First-principles data

C-type Y<sub>2</sub>O<sub>3</sub>, N substituting for O, charge +3, spin 1, about C1 symmetry, nucleus: Y with 5 O at 2.12 to 2.28 Å and 1 N at 2.68 Å, 2.68 Å from the atom with the most spin | HSE06 (remark: this charge is never the stable one; the isotropic part lacks core polarization) | smallest-magnitude principal value of the ⁸⁹Y hyperfine tensor: -0.72 MHz | ⁸⁹Y hyperfine A-tensor eigenvalue of second-largest magnitude: -0.80 MHz | ⁸⁹Y principal hyperfine coupling constant (largest in magnitude): -4.05 MHz